formula & case & functional & remark & decimal log of the ratio of uptake rates on oxidized TiN and on SiO$_{2}$ at 150 °C & decimal log of the ratio of uptake rates on oxidized TiN and on SiO$_{2}$ at 250 °C & decimal log of the ratio of uptake rates on oxidized TiN and on SiO$_{2}$ at 350 °C \\
\hline
TiN(111) with a monolayer of O occupying the next N sites and an H:O ratio of 1:3 in that layer, versus amorphous SiO$_{2}$ with 4.1 OH per nm² & initial uptake of dicarbonyl(methylcyclopentadienyl)(nitrosyl)molybdenum with no inhibitor, precursor at 10 Pa & transition-state theory on rev-vdW-DF2//r²SCAN+rVV10 (no better than guessing on published processes) & this method missed its lab check on sticking probabilities; first steps on ideal surfaces, not a film's selectivity; one patch of a glass that a learned potential made; the slab has a lower form; this approach missed its lab check on selectivity; uptake on oxidised TiN may be too low & 0.4 & 0.2 & 0.0 \\